A surface O atom (bonded to Si, and to Nb of the adsorbate; 0.5 Å below the adsorbate-free surface's top heavy atom) beside the adsorbed product of the step O-H* + O-NbF4* → (O)2NbF3* + HF (earlier: NbF5 monomer binds at O-H and loses F as HF) on non-crystalline SiO2 carrying 4.1 OH per nm² of surface (adsorbed at an areal density of 0.69/nm²) was studied in r2SCAN+rVV10 (remark: one small patch, and a learned potential made the glass; the surface is metastable, as it has a lower form; the product may have lower forms), where its bond length O-Si equals 1.62 Å and its bond length O-Nb (to the adsorbate) equals 1.88 Å.